Compound; Space group; Case; Theory; Result
Ga2S2Te; I41md; As substituting for Te, 25% As; r2SCAN; "a-axis length 7.082 Å; c 10.28 Å; mean dopant–neighbour distance over the 2 closest atoms 2.440 Å; ΔV_atom/V_atom -1.096 %"
Li4GeS4; Cmcm; -; SevenNet-0+D3(BJ) (machine-learned potential); Debye temperature from elastic constants 301.9 K